iridium vanadium oxide (Ir2VO7) in Cc, no. 9, compare: mixture
functional: BEEF-vdW against the same mixture relaxed again
reaction energy for formation from competing phases with the BEEF-vdW functional: 48 meV per atom

AgHf2Se4 in P2/m, compare: mixture
functional: BEEF-vdW against the same mixture relaxed again
reaction energy for formation from competing phases with the BEEF-vdW functional: 120 meV per atom

B5C36N5 in P1, no. 1, compare: mixture
functional: BEEF-vdW against the same mixture relaxed again
reaction energy for formation from competing phases with the BEEF-vdW functional: 46 meV per atom

intermetallic MnAu6Zn in P21/m, no. 11, compare: mixture
functional: BEEF-vdW against the same mixture relaxed again
reaction energy for formation from competing phases with the BEEF-vdW functional: 4 meV per atom